| compound | space group | case | functional | remark | result | experiment |
|---|---|---|---|---|---|---|
| Ge₂Ni₂STe₃ | R3m, no. 160 | using the Pb₂Ge₂STe₃ cell parameters | N12 | - | computed VBM–CBM gap 0.0 eV | - |
| Co3Al | Fm-3m | - | optPBE-vdW | - | lowest optical-branch frequency at the BZ center (negative for an imaginary mode) 226.3 cm^-1 | - |
| Al₃Cu₄Ga | P4/mmm, no. 123 | - | MACE-MPA-0 (machine-learned potential) | - | formation energy from the elements -0.1 eV per atom | - |
| half-Heusler AlLiSn | - | - | PET-OMAD-S (machine-learned potential) | - | modulus of rigidity (Hill average) 28.33 GPa; VRH-averaged elastic modulus E 69.99 GPa; C11 72.63 GPa; C12 29.81 GPa; C44 34.17 GPa; ν_H 0.235 | - |
| Mg3BN3 | P4/mmm | +2.4% uniaxial strain along [001] | r²SCAN | - | unit cell dimension a 3.073 Å; c 8.030 Å; ρ_calc 2.753 g cm⁻³; avg. NN distance r_NN 1.771 Å; minimum first-shell distance around N 1.345 Å; d_max from N to its first coordination shell 2.173 Å | Mg3BN3 (hexagonal, Mg3BN3(I), low-pressure phase, P63/mmc): density = 2.4 g/cm³ (calculated from lattice parameters) |
| AuPd₄Sn | C2/m, no. 12 | [001] axis strained uniaxially by -0.75% | r²SCAN | - | atomic volume 16 A^3/atom | - |
| SrZn2Bi2 | P-3m1 | - | GGA-PBEsol | without LO-TO splitting | maximum zone-center phonon frequency (no LO-TO splitting) 146 cm^-1 | - |
| Li2SnO3 | Cmmm | - | SevenNet-0+D3(BJ) (machine-learned potential) | without LO-TO splitting | maximum zone-center phonon frequency (no LO-TO splitting) 616 cm^-1 | - |
| BaAu3Ga2 | P6/mmm | - | GGA-PBEsol | without LO-TO splitting | maximum zone-center phonon frequency (no LO-TO splitting) 183 cm^-1 | - |
| Al2In2AsBi3 | Pmm2 | - | SevenNet-l3i5 (machine-learned potential) | - | atomic volume 34 A^3/atom | - |
| MnZn3Te4 | P-42m | -0.8% biaxial strain in the (110) plane | PET-OMat-S+D3(BJ) (machine-learned potential) | - | highest zone-center phonon frequency of the computed cell 216.6 cm^-1; strain-induced change in total energy 0.816 meV/atom; average of the two in-plane principal stresses (tension taken as positive) -0.594 GPa | - |
| InGa5Se5S | Cm | at 1 GPa | r²SCAN+D4 | - | computed smallest valence-to-conduction band gap at the same k-point 1.384 eV | - |
| Hf2CS MAX phase | P63/mmc | - | DFT-LDA | - | formation energy from the elements -1.5 eV per atom | - |
| Bi₂KMg₄Sb | P4/mmm, no. 123 | [001] axis strained uniaxially by +0.8% | LAK | - | strain-induced change in total energy 0.195 meV/atom; uniaxial normal stress (compression negative) 0.276 GPa | - |
| CaCo₃GeSn | P6̄m2, no. 187 | - | GGA-PBEsol | - | bulk modulus B 125 GPa | - |
| SeTeTi | P3̄m1, no. 164 | - | DFT-LDA | - | atomic volume 22 A^3/atom | - |
| MnSnSr | P4/nmm, no. 129 | - | rev-vdW-DF2 | doubtful: it includes the strain energy of another functional's geometry | formation energy from the elements -0.3 eV per atom | - |
| GeSiTa | F222, no. 22 | - | r²SCAN | - | mean density of states in a window of roughly ±0.2 eV centred on E_F 0.252 states/eV per atom; ħω_p (directional average) 3.776 eV; directionally averaged resistivity–mean free path product 21.58 10⁻¹⁶ Ω m² | - |
| Na3InI3Cl3 | P1 | - | GGA-PBEsol | - | atomic volume 31 A^3/atom | - |
| t-O₂Zr | - | [001] axis strained uniaxially by +2% | r²SCAN | - | unit cell dimension a 3.594 Å; c 5.332 Å; ρ_calc 5.941 g cm⁻³; avg. NN distance r_NN 2.066 Å; minimum first-shell distance around O 2.066 Å; d_max from O to its first coordination shell 2.066 Å | unstrained O2Zr (tetragonal, P42/nmc): a = 5.11 Å (face-centred fluorite-type cell), density = 6.1 g/cm³ (high-temperature form) |
| CaRhCoP2 | I-4m2 | +4.5% shear strain between [110] and [001] | r²SCAN | - | avg. NN distance r_NN 2.432 Å; minimum first-shell distance around Rh 2.305 Å; d_max from Rh to its first coordination shell 2.329 Å | - |
| AlGaInPTe₃ | Cm, no. 8 | - | GGA-PBEsol | - | formation energy from the elements -0.3 eV per atom | - |
| ClHPbSe | C2/m, no. 12 | +3% biaxial strain in (001), no Poisson relaxation | rVV10 | without LO-TO splitting | maximum zone-center phonon frequency (no LO-TO splitting) 2258 cm^-1 | - |
| Br₅ClCs₂InNa | I4mm, no. 107 | - | M06-HF | - | computed VBM–CBM gap 8.7 eV | - |
| Mg2TiCd | P4/mmm | - | rSCAN | not the ground state | atomic volume 20 A^3/atom | - |
| HfSe₂Te₂Zr | C2/m, no. 12 | - | r²SCAN+D3(BJ) | - | formation energy from the elements -1.3 eV per atom | - |
| PtSnZn | F4̄3m, no. 216 | - | HSE | doubtful: it includes the strain energy of another functional's geometry | formation energy from the elements -0.6 eV per atom | - |
| α-IrV | Cmmm, no. 65 | - | DFT-LDA | doubtful: the average over energy may be far from the value at the Fermi level itself, and can even change the other way | mean density of states in a window of roughly ±0.2 eV centred on E_F 0.661 states/eV per atom | - |
| CuGa2AsTe2 | I-4m2 | - | SCAN | doubtful: it includes the strain energy of another functional's geometry | formation energy from the elements -0.3 eV per atom | - |
| As₃Cu₂PY₂Zn₂ | Cm, no. 8 | (001)-plane biaxial strain: -2% | r²SCAN | - | unit cell dimension a 14.76 Å; cell parameter along the b axis 3.980 Å; c 7.077 Å; ρ_calc 6.153 g cm⁻³; avg. NN distance r_NN 2.514 Å; minimum first-shell distance around Y 2.811 Å | - |
| MgSe₂ | Pnnm, no. 58 | - | r²SCAN+rVV10 | - | atomic volume 23 A^3/atom | - |
| wurtzite BeO | - | +2% biaxial strain in (101̄0), no Poisson relaxation | Tersoff (force field) | - | strain-induced change in total energy 9.662 meV/atom; average of the two in-plane principal stresses (tension taken as positive) 10.03 GPa | - |